DFT results

amorphous Ga-Zn oxide (Ga:Zn = 1:5), O atom (bonded to 4 Zn; 2.82 Å from the defect) at interstitial H (charge -1; as H on metal; nearest metals Zn at 1.6 Å, Zn at 1.8 Å, Zn at 3.0 Å, Zn at 3.0 Å and Zn at 3.2 Å) / r2SCAN (remark: not checked against measurements; a learned potential made the glass; usually not the lowest form at this charge; without the cell's charged background, about 0.2 eV higher per unit of positive charge; with the core hole its sign may differ) / initial-state contribution to the O 1s binding energy shift from the average over O atoms in the defect-free film 0.05 eV / change in the atom's initial-state O 1s binding energy on introducing the defect -0.28 eV
amorphous GaZnO_x (Ga/Zn = 1/1), O atom (bonded to 3 Ga; 3.13 Å from the defect) at an O vacancy (charge +2; the missing O was bonded to 2 Ga and 1 Zn; nearest metals Ga at 1.7 Å, Ga at 2.0 Å, Zn at 2.3 Å, Ga at 2.6 Å and Ga at 2.7 Å) / r2SCAN (remark: not checked against measurements; a learned potential made the glass; without the cell's charged background, about 0.2 eV higher per unit of positive charge; with the core hole its sign may differ) / initial-state contribution to the O 1s binding energy shift from the average over O atoms in the defect-free film 0.63 eV / change in the atom's initial-state O 1s binding energy on introducing the defect 0.13 eV
amorphous InGaZnO_x (In/Ga/Zn molar ratio 2/3/1), O atom (bonded to 1 In and 2 Ga; 2.66 Å from the defect) at an O vacancy holding one H (charge +1; as H on metal; the missing O was bonded to 3 In and 1 Ga; nearest metals In at 2.3 Å, In at 2.4 Å, Ga at 2.4 Å, In at 2.5 Å and Ga at 2.8 Å) / r2SCAN (remark: not checked against measurements; a learned potential made the glass; without the cell's charged background, about 0.2 eV higher per unit of positive charge; with the core hole its sign may differ) / initial-state contribution to the O 1s binding energy shift from the average over O atoms in the defect-free film -0.27 eV / change in the atom's initial-state O 1s binding energy on introducing the defect 0.00 eV
amorphous InGaO_x (In/Ga = 1/5), O atom (bonded to 3 Ga; 2.67 Å from the defect) at an O vacancy holding one H (charge -1; as H on metal; the missing O was bonded to 1 In and 2 Ga; nearest metals Ga at 1.4 Å, Ga at 1.6 Å, In at 2.4 Å, Ga at 2.9 Å and Ga at 3.4 Å) / r2SCAN (remark: not checked against measurements; a learned potential made the glass; metals trap two of the electrons, and in HSE06 such forms are almost never as stable as charge +1; without the cell's charged background, about 0.2 eV higher per unit of positive charge; with the core hole its sign may differ) / initial-state contribution to the O 1s binding energy shift from the average over O atoms in the defect-free film 0.11 eV / change in the atom's initial-state O 1s binding energy on introducing the defect -0.16 eV
amorphous GaZnO_x (Ga/Zn = 1/2), O atom (bonded to 1 Ga and 3 Zn; to 1 Ga and 2 Zn without the defect; 3.74 Å from the defect) at an O vacancy holding two H (charge +2; as one H on metal and a hydroxyl; the missing O was bonded to 4 Zn; nearest metals Zn at 1.8 Å, Zn at 1.9 Å, Zn at 2.1 Å, Zn at 2.4 Å and Zn at 3.4 Å) / r2SCAN (remark: not checked against measurements; a learned potential made the glass; without the cell's charged background, about 0.2 eV higher per unit of positive charge; with the core hole its sign may differ) / initial-state contribution to the O 1s binding energy shift from the average over O atoms in the defect-free film 0.49 eV / change in the atom's initial-state O 1s binding energy on introducing the defect 0.29 eV
glassy Ga2O3, O atom (bonded to 3 Ga; 2.94 Å from the defect) at interstitial H (charge -1; as a hydroxyl; nearest metals Ga at 2.4 Å, Ga at 2.5 Å, Ga at 2.7 Å, Ga at 2.9 Å and Ga at 3.2 Å) / r2SCAN (remark: not checked against measurements; a learned potential made the glass; metals trap two of the electrons; includes a lasting rearrangement of the glass; without the cell's charged background, about 0.2 eV higher per unit of positive charge; with the core hole its sign may differ) / initial-state contribution to the O 1s binding energy shift from the average over O atoms in the defect-free film 0.06 eV / change in the atom's initial-state O 1s binding energy on introducing the defect -0.13 eV
amorphous InGaZnO_x (In/Ga/Zn molar ratio 2/1/2), O atom (bonded to 2 In, 1 Ga and 1 Zn; 2.88 Å from the defect) at interstitial H (charge +1; as a hydroxyl; nearest metals In at 2.5 Å, In at 2.5 Å, In at 2.7 Å, Zn at 3.0 Å and In at 3.3 Å) / r2SCAN (remark: not checked against measurements; a learned potential made the glass; without the cell's charged background, about 0.2 eV higher per unit of positive charge; with the core hole its sign may differ) / initial-state contribution to the O 1s binding energy shift from the average over O atoms in the defect-free film 0.40 eV / change in the atom's initial-state O 1s binding energy on introducing the defect -0.02 eV
amorphous InGaZnO_x (In/Ga/Zn molar ratio 3/1/1), O atom (bonded to 3 In and 1 Zn; 3.45 Å from the defect) at an O vacancy (charge +2; the missing O was bonded to 3 In; nearest metals In at 2.4 Å, In at 2.5 Å, In at 3.0 Å, Zn at 3.1 Å and In at 3.2 Å) / r2SCAN (remark: not checked against measurements; a learned potential made the glass; without the cell's charged background, about 0.2 eV higher per unit of positive charge; with the core hole its sign may differ) / initial-state contribution to the O 1s binding energy shift from the average over O atoms in the defect-free film -0.08 eV / change in the atom's initial-state O 1s binding energy on introducing the defect 0.13 eV
amorphous InGaO_x (In/Ga = 1/2), O atom (bonded to 2 In and 1 Ga; 2.91 Å from the defect) at an O vacancy (charge 0; the missing O was bonded to 3 Ga; nearest metals Ga at 1.5 Å, In at 2.2 Å, Ga at 2.8 Å, Ga at 2.9 Å and Ga at 3.4 Å) / r2SCAN (remark: not checked against measurements; a learned potential made the glass; with the core hole its sign may differ) / initial-state contribution to the O 1s binding energy shift from the average over O atoms in the defect-free film -0.30 eV / change in the atom's initial-state O 1s binding energy on introducing the defect -0.12 eV
amorphous InGaZnO_x (In/Ga/Zn molar ratio 3/2/1), O atom (bonded to 2 Ga and 1 Zn; 3.59 Å from the defect) at an O vacancy (charge 0; the missing O was bonded to 2 In, 1 Ga and 1 Zn; nearest metals In at 1.7 Å, Ga at 1.8 Å, Zn at 2.2 Å, In at 2.4 Å and In at 3.4 Å) / r2SCAN (remark: not checked against measurements; a learned potential made the glass; with the core hole its sign may differ) / initial-state contribution to the O 1s binding energy shift from the average over O atoms in the defect-free film -0.03 eV / change in the atom's initial-state O 1s binding energy on introducing the defect 0.00 eV
amorphous GaZnO_x (Ga/Zn = 5/1), O atom (bonded to 2 Ga and 1 Zn; 2.93 Å from the defect) (the higher in shift of 2 such) at an O vacancy with one H 2.4 Å away (charge -1; as H on metal; the missing O was bonded to 3 Ga; the metals nearest to the vacant site are Ga at 1.5 Å, Ga at 1.7 Å, Ga at 2.1 Å, Ga at 3.1 Å and Zn at 3.4 Å) / r2SCAN (remark: not checked against measurements; a learned potential made the glass; metals trap two of the electrons; without the cell's charged background, about 0.2 eV higher per unit of positive charge; with the core hole its sign may differ) / initial-state contribution to the O 1s binding energy shift from the average over O atoms in the defect-free film -0.16 eV / change in the atom's initial-state O 1s binding energy on introducing the defect -0.07 eV
amorphous InGaZnO_x (In/Ga/Zn molar ratio 1/4/1), O atom (bonded to 3 Ga; 3.14 Å from the defect) at an O vacancy (charge +2; the missing O was bonded to 2 Ga and 1 Zn; nearest metals Zn at 2.0 Å, Ga at 2.3 Å, Ga at 2.6 Å, In at 3.0 Å and Ga at 3.7 Å) / r2SCAN (remark: not checked against measurements; a learned potential made the glass; includes a lasting rearrangement of the glass; without the cell's charged background, about 0.2 eV higher per unit of positive charge; with the core hole its sign may differ) / initial-state contribution to the O 1s binding energy shift from the average over O atoms in the defect-free film 0.74 eV / change in the atom's initial-state O 1s binding energy on introducing the defect 0.13 eV